Simulation summary

Compound, Space group, System, Method, Remark, Result
perovskite SrHfO3 with 2 substitutional Y_Sr and 1 V_Sr in 8 formula units, -, "0 K clamped monodomain response, lowest-energy atomic arrangement found, zero-stress geometry in Pm, axes apc ≤ bpc ≤ cpc", DFT-PBEsol, not checked against measurements, "a-axis relative permittivity between −1 and +1 MV/cm 28.3; P_ind at 1 MV/cm along the less polarizable of +a and −a 2.40 μC/cm²; volumetric energy density on charging to 1 MV cm⁻¹ in the dielectrically stiffer sense along a 1.20 J/cm³; induced polarization P_ind (1 MV/cm, E ∥ a, softer sense) 2.43 μC/cm²; energy storage density at 1 MV/cm along the a axis, in the softer sense 1.21 J/cm³"
"anatase TiO2 (112) (bulk I41/amd, free-standing slab, 6 cation layers)", -, 3 HF adsorbed on each surface per 29 Å² cell, PBEsol on r²SCAN+rVV10 geometries, not checked against measurements; some molecules are loosely bound and turn easily; sensitive to the arrangement of H, absolute value of the vacuum-level discontinuity across the film 0.01 eV
[Cu(C6H5O2)(OH)]⁻(aq), -, "linear, singlet, ligand bound by 1 phenolic O, protonated at phenolic O; ligand, in any protonation state: catecholate", B3LYP-D4/C-PCM with no outer waters, -, r(O–H) for the most positive H 0.977 angstrom; E_ZPE 287.6 kJ mol⁻¹; Cu coordination number 2
Mo, "Im-3m, #229", "freestanding 1.42-nm-thick (100)-oriented thin film, 9-monolayer film, J ∥ [011], 300 K", DFT-r2SCAN, not checked against measurements, ballistic-limit G/W (chemical potential shift Δμ = -0.2 eV) 16.1 G₀/nm; ballistic-limit G/W (chemical potential shift Δμ = -0.1 eV) 16.2 G₀/nm; ballistic-limit G/W (chemical potential shift Δμ = +0.1 eV) 18.0 G₀/nm; ballistic-limit G/W (chemical potential shift Δμ = +0.2 eV) 17.3 G₀/nm
a-SiO2 (4.1 OH/nm²), -, "band of the rock of CH3 bonded to N (mixed with the rock of CH3 bonded to C; the higher in wavenumber of 2 such; 2 modes per cell) at the reacting site after the step O-H* + O-Hf(NEtMe)3* → (O)2Hf(NEtMe)2* + HNEtMe (earlier: Hf(NEtMe)4 binds at O-H and loses NEtMe as HNEtMe), computational cell 1.5 nm² in area", DFT-PBEsol, "such values missed their lab check in r2SCAN+rVV10; one small patch, and a learned potential made the glass; the product may have lower forms", ω_harm (intensity-weighted mean) 1202 cm⁻¹
gas-phase dissociative electron attachment e⁻ + Rh(hfac)(C2H4)2 → Rh(C2H4)2⁻ + hfac, -, hfac: hexafluoroacetylacetonato, r²SCAN-D4//ωB97X-D3(BJ), not checked against measurements, thermochemical threshold Eth(0 K) 3.11 eV
amorphous Al2O3 on an amorphous InGa3Zn2O8 substrate, -, model's 25 Al atoms bonded to five O in the amorphous Al2O3 in a stack, PBEsol on HSE06 geometries, atoms' shifts narrowly missed their lab check; one small model of the interface; the frozen core made Al's shifts 12% off in test molecules, average initial-state Al 2p core-level shift relative to the mean binding energy inside the amorphous Al2O3 0.19 eV; lower end of the range of initial-state Al 2p binding energy shifts from the average line inside the amorphous Al2O3 -0.46 eV; maximum initial-state Al 2p core-level shift relative to the mean line inside the amorphous Al2O3 1.05 eV
surface reaction IrCl(CO)_ads → IrCl_ads + CO_ads at the Al/Ir-terminated (110) surface of IrAl, -, -, RPBE//rev-vdW-DF2, this method puts whole depositions too far uphill, "reaction energy relative to isolated adsorbed species, without coadsorbate interactions -0.20 eV"
SiH4* dissociation to SiH3* and H* on NiSi(010) with mixed Ni/Si termination (indexed with b < a < c), -, -, RPBE//rev-vdW-DF2, not checked against measurements; a pose with a barely broken bond is lower, "reaction energy relative to isolated adsorbed species, without coadsorbate interactions -0.51 eV"
nickel sulfide Ni3S2, "R32, #155", crystal structure from r2SCAN, r²SCAN + Boltzmann transport with a constant mean free path, "this method missed its lab check; the bands' parts of the mean Hall coefficient nearly cancel, so unequal scattering could change even its sign", single-band carrier concentration at 295 K from the absolute value of the mean RH 6.46 ×10²² cm⁻³; Hall mobility per nanometre of carrier mean free path (T = 295 K) 0.531 cm² V⁻¹ s⁻¹
Cu2O(100) with 5.6 bridging OH/nm² (model of native copper oxide), -, "reaction [C5H7O2]* + Hf(NMe2)4 → NMe2* + [C5H7O2]Hf(NMe2)3* (Hf(NMe2)4 = tetrakis(dimethylamido)hafnium) at a full inhibitor layer of acetylacetone (enol) (bound by Hacac + OH* → C5H7O2* + H2O; 2.8 per nm²), at a gas pressure of 10 Pa, in a 1.43 nm² simulation cell", transition-state theory on optB88-vdW//r²SCAN+rVV10, "not checked against measurements; a surface atom is drawn up, over an unknown barrier; from a constrained structure, not a true saddle; in the adsorbed product the ligand only bridges to the surface; with estimated vibrations", log10 of the back-reaction rate constant in s⁻¹ at 250 °C 0.9
wurtzite AlN with oxygen substituted on 6.25% of anion sites and a compensating cation-vacancy concentration of 2.08% of cation sites, -, "(0001) film under +2% biaxial epitaxial strain, Al47N45O3 cell", DFT-r2SCAN, the same calculation in r2SCAN+rVV10 missed its lab check, kt^2 11.2 %
cyclo-[C(C(C)(CH3))CHCHC(C)CHCH] on Ru(10-11), -, -, rev-vdW-DF2, -, net Bader charge of the adsorbate -1.43 e; adsorption-induced work function change at a coverage of one adsorbate per 1.59 nm² -0.62 eV; top harmonic vibrational frequency of the adsorbed species 3064 cm⁻¹
"near-interface C dangling bond (top-layer C_Si, three C–C back bonds) in model 4 of polar-face 4H-SiC/SiO2", -, "0.9 Å into the 4H-SiC from interface 1, the Si face, (0001), of 4H-SiC against SiO2, total charge 0, reaction: C• + H2S → C-SH + H", HISS, "one path at one site in one model; the released atom ends up bonded, not free; not checked against measurements", "energy of the initial state with respect to the neutral dangling bond plus free H2S 1.36 eV; transition-state energy, ETS, with the bare neutral dangling bond and H2S in the gas phase as the energy zero 2.41 eV; FS energy referenced to the separated reactants, neutral dangling bond and gas-phase H2S -0.12 eV"
"hydroxylated (-111) surface of monoclinic ZrO2, with 4.5 bridging OH groups per nm²", -, "tetrakis(dimethylamido)hafnium adsorbed on a full inhibitor layer of butanethiol (bound by BuSH + OH* → C4H9S* + H2O; 3.0 per nm²), at a gas pressure of 10 Pa, in a 1.33 nm² simulation cell", transition-state theory on optB88-vdW//r²SCAN+rVV10, not checked against measurements; with estimated vibrations, "log10 θeq of the intact molecule at 250 °C, neglecting reactions -3.7"
vacuum-separated Hf0.5Zr0.5O2 (100) slab containing 6 cation planes and constructed from the non-centrosymmetric orthorhombic structure (space group Pca2_1), -, "polar axis [001], Hf planes alternating with Zr planes, NH-for-O substitution at a coverage of 1 per 26 Å² on each surface", r²SCAN+rVV10, not checked against measurements, cation layer 1 effective coordination number (layers numbered from the +P face) 4.8; cation layer 2 effective coordination number (layers numbered from the +P face) 6.3; cation layer 3 effective coordination number (layers numbered from the +P face) 6.5; cation layer 4 effective coordination number (layers numbered from the +P face) 6.5; cation layer 5 effective coordination number (layers numbered from the +P face) 6.3; cation layer 6 effective coordination number (layers numbered from the +P face) 4.8
S segregated to the coincidence interface between Cu(111) and Al-terminated wurtzite AlN(0001), -, "one impurity atom per 0.72 nm², near-coincidence match of 13:9 surface cells, in-plane rotation 13.9°, misfit accommodated by straining AlN -2.2% and -2.2%", DFT-PBEsol, "the same calculation in r2SCAN missed its lab check; an idealized interface, with no sites tried inside the AlN; the conductor would break within itself first; includes a transfer of charge that parted faces wouldn't have", "change in ideal work of separation per segregant atom, Rice-Wang thermodynamic model, segregant on the AlN fracture surface (negative if embrittling) -3.31 eV"
hydrogenated amorphous silicon carbonitride (SiCN:H) with 21% H (modelled as Si46N32C26H28), -, "reaction Si-C + HF → Si-F + H-C of one molecule with one Si-C bond, at one 1.91 Å bond picked for a low product, with the attacked Si bonded to 2 N and 2 C, and the leaving C to 1 H and 3 Si at angles of 84°, 114° and 122° to the bond", PBE0-D3(BJ) on r²SCAN+rVV10 geometries, the same calculation in r2SCAN+rVV10 missed its lab check on reaction energies; the glass is a bond-switching model; this glass's gap and easiest reactions may be those of defects, "reaction energy ΔE referenced to the isolated molecule and the bare glass, negative if favorable -2.17 eV"
"HBr adsorbed on clean Si(100)-p(2×2) with tilted dimers, 3.4 molecules nm⁻²", -, "removal of one surface atom as SiBr4(g), periodic surface cell, 1.18 nm² in area", r²SCAN+rVV10, not checked against measurements; an upper bound, "removal energy at the easiest site found, with any ligands taken from the surface 7.03 eV"
hydroxylated α-Al2O3(0001) termination with 15.3 μ-OH/nm², -, "C atom (in C5H5Mg; bonded to H, 2 C and Mg; one of 5 alike) of the adsorbed product of the step O-H* + MgCp2 → O-Mg(C5H5)* + CpH, surface concentration Γ = 0.73 nm⁻²", PBEsol ΔSCF on r²SCAN+rVV10 geometries, not checked against measurements; the product may have lower forms, "C 1s binding energy minus that of C bonded to H, 2 C and Mg in gaseous MgCp2 -1.83 eV"
wurtzite GaN with 33.3% Y on the cation sublattice, -, "(0001) film biaxially strained by 0%, one Ga32Y16N48 SQS, P reversal in 48 f.u., lowest path found, path unconstrained", HSE06 on r²SCAN+rVV10 geometries, -, theoretical band gap Eg (at the transition state) 2.79 eV
"(Y, Ta):ZrO2, antipolar orthorhombic Pbca, Y/(all cations) = 12.5%, Ta/(all cations) = 12.5%", -, "cell and ions relaxed to zero stress, single Zr24Y4Ta4O64 SQS cell", r²SCAN+rVV10, -, "effective coordination number of oxygen 3.3; d_mean(O), bond length 2.140 angstrom"
an O vacancy near the interface of amorphous SiO2 on amorphous InGaZnO4 (model 2), -, "1.3 Å into the amorphous InGaZnO4 from interface 2, total charge +1, reaction: H in the O vacancy → the vacancy + H on a nearby anion", r²SCAN + transition-state theory with a kT/h prefactor, one path at one site in one model; not checked against measurements, log10(kf/s⁻¹) with zero-point energy correction at 125 °C -2.4; log10(kf/s⁻¹) with zero-point energy correction at 400 °C 4.1
"SrTiO3/LaAlO3 superlattice (perovskite structure, (110) orientation)", -, "1 and 1 cation planes in turn, stress-free, space group Pmma", r²SCAN+rVV10, not checked against measurements, fractional contribution of oxygen to the valence band edge 0.96; normalized projection of the CBM onto Ti atoms 0.85; normalized projection of the CBM onto O atoms 0.10
perovskite-phase SrTiO3 with 1 nitrogen and 1 fluorine co-substituted for oxygen in every 8 formula units, -, "most stable configuration found, fully relaxed, P1 symmetry, pseudocubic a ≤ b ≤ c", PBEsol on r²SCAN+rVV10 geometries, not checked against measurements; its symmetry isn't settled, average strontium Born charge along a 2.52 e; average Born dynamical charge of Sr along b 2.52 e; mean Z*cc(Sr) 2.60 e; average titanium Born charge along a 7.00 e; average Born dynamical charge of Ti along b 7.01 e; mean Z*cc(Ti) 6.42 e
"B–La pair (neutral atoms, isolated)", -, "lowest electronic state found, relative to the separated-atom limit", scalar-relativistic PBE0, not checked against measurements, interatomic potential at 1 Å 54.48 eV; interatomic potential at 1.1 Å 33.73 eV; interatomic potential at 1.2 Å 20.28 eV; interatomic potential at 1.3 Å 11.80 eV; interatomic potential at 1.4 Å 6.500 eV; interatomic potential at 1.5 Å 3.063 eV
monoclinic-phase (001) HfO2 on top of a-SiO2, -, O atom (bonded to 2 Hf at 2.04 to 2.05 Å and 1 La at 2.29 Å; bonded to the added La; 2.0 Å into the monoclinic HfO2 from the interface) at an O vacancy with 2 La in place of 2 Hf beside it (charge -1; spin moment 1 μB; 0.9 Å into the monoclinic HfO2 from the interface) in a stack, r²SCAN ΔSCF on HSE06 geometries, atoms' shifts narrowly missed their lab check; one small model of the interface; the mean of any spin-split line; includes a wider rearrangement of the stack, O 1s BE shift vs. the same atom without the defect -0.46 eV
amorphous InGaZnO4 (cooled at 270 K/ps), -, "In atom (bonded to 5 O at 2.07 to 2.38 Å), defect-free, quenched sample 1", DFT-r2SCAN, "such values missed their lab check, which had only other elements; a learned potential made the glass", ¹¹⁵In quadrupolar coupling constant C_Q 205 MHz; quadrupole asymmetry parameter η 0.16
N occupying the oxygen site in amorphous 1:3:2 In-Ga-Zn oxide, -, "at the oxygen position bound to gallium at 1.86, 1.87 and 2.19 Å and to indium at 2.30 Å before defect formation", HSE06 (relaxed in HSE06), "a learned potential made the glass; not checked against measurements, and a related check on crystals missed; one site in one model; includes a lasting rearrangement of the glass", E_CBM - E(1+/0) 0.71 eV; E(1+/1-) - E_VBM 1.77 eV; E(1+/0) - E_VBM 2.13 eV
indium aluminum nitride InAl7N8, "Cm, #8", "arsenic at the nitrogen position (AsN), ordered alloy, substitution at a 2a site surrounded by 4 aluminum atoms on average 1.94 Å away, with arsenic and nitrogen chemical potentials of -0.78 and -0.2 eV referenced to the pure elements", r²SCAN with HSE06 band edges, not checked against measurements, "formation energy (charge +2, Fermi level at VBM) 2.79 eV; formation energy (charge +1, Fermi level at VBM) 3.36 eV; formation energy (charge 0, Fermi level at VBM) 4.62 eV; ΔHf (EF = E_VBM + Eg/2) 4.62 eV"
C5H5 adsorbed on Ni(111), -, slab area 0.85 × 10⁻¹⁴ cm² per cell, rev-vdW-DF2, -, work function at an adsorbate density of 1.2 nm⁻² 4.31 eV; average QTAIM (Bader) charge per adsorbate at 1.2 nm⁻² -0.28 e; work function at an adsorbate density of 2.4 nm⁻² 3.81 eV; average QTAIM (Bader) charge per adsorbate at 2.4 nm⁻² -0.39 e; work function at an adsorbate density of 3.5 nm⁻² 3.58 eV; average QTAIM (Bader) charge per adsorbate at 3.5 nm⁻² -0.47 e
"Ne–Mn pair (neutral atoms, isolated)", -, "lowest electronic state found, relative to the separated-atom limit", scalar-relativistic ωB97M-V, not checked against measurements, interatomic potential at 0.4 Å 1022.9 eV; interatomic potential at 0.45 Å 716.7 eV; interatomic potential at 0.5 Å 512.2 eV; interatomic potential at 0.6 Å 280.1 eV; interatomic potential at 0.7 Å 168.0 eV; interatomic potential at 0.8 Å 108.5 eV